Q: What does DFT-LDA give for the (11-20) PbCdSeTe surface in R3m (4.3 Å film) (remark: doubtful: it includes the strain energy of another functional's geometry)?
A: The γ_surf is 0.27 J/m2.

Task: estimate the SevenNet-l3i5 (machine-learned potential) result for a neutral Pd antisite on the Ag site in Pd2AgSn2 in P3m1 (30-atom cell, from the pure elements).
Answer: formation enthalpy -0.51 eV